Calculated properties

Formula	Space group	Case	Method	Remark	Result	measured
TiNbC2	R-3m, rhombohedral	(10-10) facet, slab thickness = 5.4 Å	DFT (PBE)	doubtful: it includes the strain energy of another functional's geometry	surface energy per unit area 3.64 J m-2	-
Fe2SeTe	P-6m2, hexagonal	(11-20) facet, slab thickness = 8.0 Å	DFT (PBE)	-	density of electronic states g(E) within roughly 0.2 eV on either side of the Fermi level 1.335 states/eV per atom; spin polarization near EF -45.78 %; largest on-site spin moment 3.085 μ_B	-
MnP-type NiSi	Pnma	(001) surface, 14.0 Å film	DFT (PBEsol)	-	density of electronic states g(E) within roughly 0.2 eV on either side of the Fermi level 0.406 states/eV per atom	-
ZrTiO4	Pmma	(100) surface, 3.9 Å film	DFT (PBE)	-	E_vac − E_VBM 7.05 eV	-
PtCo2Ni	P3m1	Fe substituting for Pt, 11.1% Fe	DFT (PBEsol)	-	cell parameter a 2.578 Å; lattice constant c 8.147 Å; average distance from the dopant site to its 12 nearest neighbors 2.578 Å; ΔV/V (per-atom volumes) -1.298 %	-
m-zirconium dioxide	-	(010) facet, slab thickness = 10.5 Å	vdW-DF-cx	-	electron affinity χ 1.23 eV	ZrO2 (phase not stated): electron affinity = 2.5 eV
Se3S	Im-3m, cubic	-	PET-OMat-S (machine-learned potential)	-	bulk modulus K 65 GPa	-
CsOs2O6	I41/amd, tetragonal	K(Cs), site fraction 1/4	DFT (PBEsol)	-	density of electronic states g(E) within roughly 0.4 eV on either side of the Fermi level 0.564 states/eV per atom	-
PbGeS2	-	two-dimensional (2D) nanosheet	DFT (r2SCAN)	-	E_vac − E_VBM 4.62 eV	-
InBAlAs3	Imm2, orthorhombic	(100) facet, slab thickness = 9.6 Å	hybrid DFT (HSE06)	doubtful	vacuum work function 4.58 eV	-
Hf2TaC3	Immm, orthorhombic	-	rev-vdW-DF2	-	density of electronic states g(E) within roughly 0.2 eV on either side of the Fermi level 0.222 states/eV per atom	-
InAl2Sb3	P3m1, trigonal	(11-20) facet, slab thickness = 8.9 Å	SCAN	-	computed lowest direct bandgap 1.342 eV	-